Crystal  Symmetry  Functional  Result
NdMgSi2  I4_1/amd  r2SCAN  average phonon frequency of the Nd atoms 104 cm-1; average phonon frequency of the Mg atoms 228 cm-1; average phonon frequency of the Si atoms 271 cm-1
ZnMnCr2F8  C2/m  r2SCAN+U  average phonon frequency of the Zn atoms 183 cm-1; average phonon frequency of the Mn atoms 195 cm-1; average phonon frequency of the Cr atoms 242 cm-1; average phonon frequency of the F atoms 275 cm-1
Bi12NbO20  I23  r2SCAN  average phonon frequency 257 cm-1; Θ_D from the first moment of the phonon DOS 492 K; width of the largest phonon bandgap 111 cm-1; zero-point vibrational energy (ZPVE) 47.7 meV per atom; c_v at 298 K 0.239 kJ/(kg K)
Ca3Ir4Si4  I-43m  r2SCAN  average phonon frequency of the Ca atoms 164 cm-1; average phonon frequency of the Ir atoms 130 cm-1; average phonon frequency of the Si atoms 331 cm-1
RbSb2F7  P2_1/c  r2SCAN+rVV10  average phonon frequency of the Rb atoms 85 cm-1; average phonon frequency of the Sb atoms 157 cm-1; average phonon frequency of the F atoms 266 cm-1
Sr5Se4S  I4/mmm  r2SCAN+rVV10  average phonon frequency of the Sr atoms 118 cm-1; average phonon frequency of the Se atoms 126 cm-1; average phonon frequency of the S atoms 184 cm-1
fergusonite LuNbO4  C2/c  r2SCAN  average phonon frequency of the Lu atoms 129 cm-1; average phonon frequency of the Nb atoms 265 cm-1; average phonon frequency of the O atoms 448 cm-1
tristrontium silicate (Sr3SiO5)  P4/ncc  r2SCAN  average phonon frequency of the Sr atoms 139 cm-1; average phonon frequency of the Si atoms 592 cm-1; average phonon frequency of the O atoms 409 cm-1